Calculated properties

non-crystalline InGaZnO$_4$ formed by cooling at 270 kelvin per picosecond, Ga atom (bonded to 4 O at 1.78 to 1.90 Å), defect-free quenched configuration #5 by r²SCAN with semicore states (remark: such values missed their lab check; a learned potential made the glass) → quadrupole interaction constant C_Q of the ⁷¹Ga nucleus -23.2 MHz